Calculated properties

| Crystal | Case | Functional | Remark | Average DOS within approximately ±0.2 eV of the Fermi level [states/eV per atom] |
|---|---|---|---|---|
| Al4 Ba1 Pt4 | thin film exposing the (101) face, about 8 Å thick (on the ordered crystal's own axes) | BEEF-vdW | doubtful | 0.416 |